Computed values

MoN$_{2}$Ti (P6$_{3}$/mmc), neutral Mo vacancy, 32-atom simulation cell, with respect to the elemental phases by PBEsol -> ΔE$_{f}$ 3.2 eV
W3MoSe4Te4 (P3m1), neutral Te vacancy (site 4 of 4), 36-atom cell, from the pure elements by TPSS (remark: doubtful: it includes the strain energy of another functional's geometry) -> ΔE$_{f}$ 2.5 eV